Simulation summary

zinc-blende beryllium selenide (F-43m, No. 216), substitutional sulfur on the selenium site, 1 in 27
functional: DFT-PBEsol
ΔE_sub: -0.50 eV

InAl2N3 (P3m1, No. 156), substitutional cadmium on the aluminum site (site 2 of 4), 1 in 12
functional: DFT (r2SCAN)
ΔE_sub: 5.26 eV

ordered W0.75Mo0.25S2 (P-6m2, No. 187), substitutional scandium on the molybdenum site, 1 in 4
functional: rVV10
remark: doubtful
ΔE_sub: 0.35 eV

ordered Hf0.4Ti0.6N (C2/m, No. 12), substitutional oxygen on the nitrogen site (site 1 of 3), 1 in 15
functional: AM05
remark: doubtful: it includes the strain energy of another functional's geometry
ΔE_sub: -1.32 eV

BaAgBi (P63/mmc, No. 194), substitutional strontium on the barium site, 1 in 8
functional: PET-OMAD-S+D3(BJ) (machine-learned potential)
ΔE_sub: 0.07 eV

MgRh2O4 (I41/amd), Ru substituting for Rh, 1 in 8
functional: DFT (r2SCAN)
ΔE_sub: 0.29 eV

aluminum nitride (Fm-3m, No. 225), substitutional silicon on the aluminum site, 1 in 27
functional: DFT-PBEsol
ΔE_sub: 4.08 eV

HfZrTiN3 (P3m1, No. 156), substitutional tin on the titanium site, under +3% of biaxial strain in the (0001) plane, 1 in 4
functional: DFT (LDA)
remark: doubtful: it includes the strain energy of another functional's geometry
ΔE_sub: 6.46 eV

ScInAl2S6 (R3, No. 146), substitutional mercury on the aluminum site (site 1 of 2), 1 in 8
functional: DFT (LDA)
remark: doubtful: it includes the strain energy of another functional's geometry
ΔE_sub: 3.82 eV

fluorite-type cobalt disilicide, substitutional zinc on the cobalt site, 1 in 8
functional: DFT-PBE
ΔE_sub: 2.31 eV

ordered In0.5Ga0.5Se0.75Te0.25 (P1, No. 1), substitutional phosphorus on the selenium site (site 1 of 3), under +1% of biaxial strain in the (100) plane (on the ordered crystal's own axes), 1 in 12
functional: PET-OMAD-S+D3(BJ) (machine-learned potential)
ΔE_sub: 1.07 eV

δ′-dititanium nitride (I41/amd, No. 141), substitutional chlorine on the nitrogen site, 1 in 10
functional: DFT-PBEsol
ΔE_sub: 4.19 eV